Calculated properties

an O vacancy near the interface of amorphous Al2O3 on amorphous InGa3Zn2O8, 4.0 Å into the amorphous InGa3Zn2O8 from interface 1, at a site bonded to 2 Ga + 1 In
functional: HSE06 hybrid DFT
remark: one site in one model; a nearby site is lower; a lower state of another sort isn't counted; not converged with the cell's size; a lower structure may be missing; this method missed its lab check
spacing of the (q/q−1) and (q+1/q) charge transition levels, U_eff = ε(q/q−1) − ε(q+1/q), at q = +1: -0.59 eV

gaseous SiCl(PH3), name: chloro(phosphine)silicon
functional: ωB97M-V//ωB97X-D3(BJ)
remark: not checked against measurements
adiabatic ionization energy: 6.46 eV

bixbyite In2O3 (No. 206), C_O-V_O associate, charge +1, spin 1/2, about C1 symmetry, nucleus: C with 4 In at 2.11 to 2.45 Å, part of the defect and with the most spin
functional: r2SCAN on HSE06 geometries
remark: this charge is never the stable one; in a test radical the isotropic part was over 25% off the all-electron value
¹³C isotropic hyperfine parameter a_iso: 139 MHz
dipolar part of the ¹³C hyperfine interaction, (A∥ − A_iso)/2: 61.0 MHz

adsorption structure of CF2 on bare, non-hydroxylated m-HfO2(-111), intact molecule, surface coverage 0.76 nm^-2
functional: ωB97M-V//r2SCAN+rVV10
remark: not checked against measurements; at best metastable, as a reacted form is lower in r2SCAN+rVV10
electronic adsorption energy ΔE_ads, exothermic negative: -1.80 eV

a-InGaZnO (In:Ga:Zn = 1:1:2), O atom (bonded to 1 In and 3 Zn; 3.22 Å from the defect) at an O vacancy holding one H (charge +1; as H on metal; the missing O was bonded to 1 Ga and 2 Zn; nearest metals Zn at 1.7 Å, Zn at 1.8 Å, Ga at 2.6 Å, Zn at 3.1 Å and Ga at 3.2 Å)
functional: LAK on r2SCAN geometries
remark: such values missed their lab check; a learned potential made the glass
¹⁷O QCC (C_Q): -2.99 MHz

the reaction cyclo[C(C)CCHCHCH]* → CCHCHCHCC* on Rh(111)
functional: rev-vdW-DF2
remark: this method missed its lab check
energy barrier for the surface reaction from the adsorbed initial state: 0.73 eV

gas-phase reaction Al(CH3CH(CH2)CH3)2(EtCp) → Al(EtCp) + CH3CH(CH3)CH2CH2CH(CH3)CH3
functional: ωB97M(2)//PBE0-D3(BJ)
remark: not checked against measurements
molar reaction enthalpy at 298 K: 24.9 kJ/mol

free-standing h-BN monolayer with one B vacancy, the 3 atoms bordering it swapped for O, plus one Na adatom
functional: rev-vdW-DF2 on r2SCAN+rVV10 geometries
remark: the same calculation in r2SCAN+rVV10 missed its lab check
binding strength at the deepest site, measured from the isolated atom (positive if bound): 0.41 eV
transition-state energy for penetration relative to the free atom: 3.00 eV
energy at the most stable site relative to an adatom on the pristine sheet: -0.26 eV
relative energy of the pass-through transition state (zero: adatom on pristine sheet): 3.15 eV

amorphous In-Ga-Zn oxide (In:Ga:Zn = 5:1:6), O atom (bonded to 2 In and 2 Zn; to 3 In and 1 Zn without the defect; 2.24 Å from the defect) at an O vacancy (charge +2; the missing O was bonded to 2 In and 2 Zn; nearest metals Zn at 2.0 Å, Zn at 2.4 Å, In at 2.4 Å, In at 2.7 Å and Zn at 3.0 Å)
functional: HSE06 on r2SCAN geometries
remark: such values missed their lab check; a learned potential made the glass
¹⁷O QCC (C_Q): 1.89 MHz

amorphous In-Ga-Zn oxide (In:Ga:Zn = 10:1:1), O atom (neighbours Zn at 1.99 Å (which has 4 O), Zn at 2.07 Å (5 O), In at 2.13 Å (4 O), In at 2.16 Å (4 O); 2.43 Å from the defect) at an O vacancy (charge 0; the missing O was bonded to 4 In; nearest metals In at 2.0 Å, In at 2.0 Å, In at 2.5 Å, In at 3.0 Å and Zn at 3.4 Å)
functional: r2SCAN with half a core hole
remark: such values missed their lab check; a learned potential made the glass; it may ionize in a larger cell
O K-edge XANES onset shift (same atom, with defect minus without): -0.31 eV
defect-induced shift of the same atom's O K-edge absorption centroid: -0.69 eV

an isolated pair of neutral Kr and Tc atoms, lowest electronic state found, spin-unrestricted
functional: scalar-relativistic LDA
remark: unlike r2SCAN's
excess of α over β electrons at an interatomic distance of 1.3 Å: 1
excess of α over β electrons at an interatomic distance of 2.2 Å: 3

gas-phase dissociation AlF3(thf)⁻ (rearranged) → AlF3⁻ + THF, thf: tetrahydrofuran
functional: ωB97M-V//ωB97X-D3(BJ)
remark: not checked against measurements
dissociation energy D_0: 1.97 eV

gas-phase dissociative electron attachment e⁻ + InMe(Me-amd) → InMe + Me-amd⁻, Me-amd: N,N'-dimethylacetamidinato
functional: PBE0-D3(BJ)//ωB97X-D3(BJ)
remark: not checked against measurements
thermochemical threshold Eth(0 K): 0.34 eV

HfSi2 (Cmcm), Hf-Si divacancy
functional: GGA-PBEsol
remark: the same calculation in r2SCAN missed its lab check on diffusion in compounds; a lower path may exist
a-axis diffusion barrier: 2.26 eV
diffusion activation energy Q along the a axis, defect formation plus migration, stoichiometric composition at 300 °C: 4.24 eV
migration energy Em (∥ c): 2.10 eV
defect formation energy plus migration barrier along the c axis, stoichiometric crystal at 300 °C: 4.09 eV

NO⁻ formation from gaseous Fe(CO)(NO) by electron-induced ion-pair dissociation, leaving Fe(CO)⁺
functional: CCSD(T)//ωB97X-D3(BJ)
remark: not checked against measurements; some of this molecule's thresholds have a large triples correction
thermochemical threshold Eth(0 K): 9.00 eV

bare TiN(100), reaction MoO2Cl2 → MoO2Cl* + Cl* at a full inhibitor layer of pivalic acid (bound by tBuCOOH → C5H9O2* + ½ H2; 3.9 per nm²), 1.78 nm² cell
functional: optB88-vdW//r2SCAN+rVV10
remark: not checked against measurements; a product has no bond to the surface, and might desorb; the reference layer relaxed to a lower form
reaction energy before product desorption, relative to the separated reactants: 0.70 eV

cleavage of hydrogen from surface-bound H2O, with OH and H both staying adsorbed, on tetragonal WSi2(112) terminated by silicon
functional: harmonic transition-state theory on optB88-vdW//rev-vdW-DF2
remark: the same calculation in rev-vdW-DF2 missed its lab check on barriers
log10 of the forward rate constant in s⁻¹ at 200 °C: 9.4
log10 of the forward rate constant in s⁻¹ at 300 °C: 9.8
log10 of the forward rate constant in s⁻¹ at 400 °C: 10.1
300 °C reverse rate constant per site at unit coverages, log10(k/s⁻¹): -4.3
log10 of the reaction probability per gas-surface collision at 300 °C: -2.1

the reaction TaCp(CO)3* → Ta(CO)3* + (Cp)* on Al-terminated Al3Ta(110)
functional: harmonic transition-state theory on rev-vdW-DF2
remark: this method missed its lab check on barriers; the path may rise further; only an estimate, as no saddle converged
log10 of the forward rate constant in s⁻¹ at 200 °C: -3.0
log10 of the forward rate constant in s⁻¹ at 300 °C: -0.1
log10 of the forward rate constant in s⁻¹ at 400 °C: 1.9
300 °C reverse rate constant per site at unit coverages, log10(k/s⁻¹): -0.5

Sn_4/α-cristobalite SiO2(101) with 4.9 single Si–OH groups per nm², most favorable adsorption geometry found, cluster unreacted with the surface
functional: GGA-PBEsol
remark: the same calculation in r2SCAN+rVV10 missed its lab check; the program warned about an electronic state
average binding energy per atom of the supported cluster, free-atom reference (positive = bound): 2.63 eV

unmodified Cu2O (111) surface, ordered monolayer of the thiol C8H18S (R-SH → RS* + H*, R = octyl, H* on a surface anion)
functional: BEEF-vdW on rev-vdW-DF2 geometries
remark: this kind of calculation missed its lab check; a non-stoichiometric surface may be more stable; at one density or more, the molecules pull a cation off the surface, and may etch it; at one density or more, includes a rearrangement of the surface
optimal packing density in terms of energy per molecule, comparing 3.23 and 4.84: 3.23 molecules/nm²

CoAl(110) slab with one Mo atom substituted at the Al site 4.1 Å below its Al/Co-terminated surface
functional: r2SCAN+rVV10 on rescaled rev-vdW-DF2 geometries
remark: the same calculation in rev-vdW-DF2 missed its lab check on pure metals; the slab may have a lower magnetic state
ΔE_sub (Mo from Mo(s), Al to Al(s)): 2.03 eV

substoichiometric polar Pca2_1 HfO2 with uncompensated oxygen vacancies occupying 6.25% of the O sublattice, zero stress, Hf32O60 supercell, homogeneous switching with the polar and spacer layers exchanging roles
functional: HSE06 on r2SCAN+rVV10 geometries
calculated energy gap (at the transition state): 1.3 eV

bare tetragonal SrTiO3(001), SrO-ended, etch step CF4(g) → CF3 (on 1 O and 1 Sr) + F (on 4 Sr and 1 Ti) (CF4 breaking its C-F bond), 1.21 nm² cell
functional: r2SCAN+rVV10
remark: not checked against measurements
activation barrier relative to the adsorbed state: 1.53 eV
transition-state energy vs. reactants at infinite separation: 1.23 eV
Ea,rev: 4.58 eV
overall activation energy, taken as the largest climb from any state to a later one: 1.53 eV

cleavage of chlorine from surface-bound SiClI3, with SiI3 and Cl both staying adsorbed, on tetragonal MoSi2(112) terminated by silicon
functional: RPBE//rev-vdW-DF2
remark: not checked against measurements; an adsorbate has partly split
reaction energy E_rxn, non-interacting separate adsorbates: -0.58 eV

hydroxylated ZrO2(-111) in the monoclinic phase, with 4.5 bridging OH/nm², tetrakis(tert-butoxo)hafnium adsorbed, 1.33 nm² slab cell, gas phase at 10 Pa
functional: transition-state theory on rev-vdW-DF2//r2SCAN+rVV10
remark: not checked against measurements; includes a rearrangement of the surface
lg θeq for molecular adsorption at 250 °C, with no reactions considered: -2.4

Ru atom occupying an Ti site in amorphous TiN, averaged over sites
functional: PBEsol on r2SCAN geometries
remark: not checked against measurements; a learned potential made the glass; the electronic state varies in some hops; only 2 sites gave a value; sites were chosen for an easy hop of the host's atom
Q − Q_self for the vacancy hop, with Ti as the self-diffusing atom (barrier difference less binding): 0.34 eV

pseudomorphic Al on Zn(0001)
functional: r2SCAN+rVV10
biaxial misfit strain relative to the film's own fcc (111) plane (tensile positive): -8.0 %

two-atom system of uncharged F and Fe in free space, lowest-lying electronic state obtained
functional: scalar-relativistic r2SCAN
HOMO level at 1.5 Å separation: -4.79 eV

elementary step SiHCH3* → CH3* + SiH* on the Ru/Si-terminated (110) surface of RuSi in the CsCl structure type
functional: rev-vdW-DF2
remark: this method missed its lab check
energy barrier for the surface reaction from the adsorbed initial state: 1.11 eV

gas-phase ligand exchange Ru(Me-amd)2(CO)2 + BH3 → RuH(Me-amd)(CO)2 + BH2N(C(CH3)(NCH3))(CH3), Me-amd: N,N'-dimethylacetamidinate
functional: ωB97M-V//ωB97X-D3(BJ)
remark: not checked against measurements
H(TS) − ΣH(isolated starting reactants) at 298 K for step 1 of 2 on the singlet path: -85.0 kJ/mol

a-InGaZnO (In:Ga:Zn = 1:2:1), Ga atom (bonded to 4 O; 3.36 Å from the defect) at an O vacancy (charge 0; the missing O was bonded to 1 In and 2 Ga; nearest metals Ga at 1.4 Å, In at 1.7 Å, Ga at 2.9 Å, Zn at 3.3 Å and Ga at 3.4 Å)
functional: r2SCAN meta-GGA
remark: such values missed their lab check; a learned potential made the glass
C_Q(⁷¹Ga): -15.1 MHz
electric field gradient asymmetry parameter: 0.50

a-InGaZnO (In:Ga:Zn = 3:1:2), Ga atom (bonded to 4 O; 3.91 Å from the defect) at an O vacancy holding two H (charge 0; as two H on metals; the missing O was bonded to 4 In; nearest metals In at 1.9 Å, In at 2.2 Å, In at 2.4 Å, In at 2.4 Å and Ga at 3.4 Å)
functional: r2SCAN meta-GGA
remark: such values missed their lab check; a learned potential made the glass
C_Q(⁷¹Ga): 20.2 MHz
electric field gradient asymmetry parameter: 0.57